First-principles data

Task: estimate the r2SCAN result for defect chalcopyrite Ga2ZnTe4(101) (#82).
Answer: surface energy σ 0.37 J m-2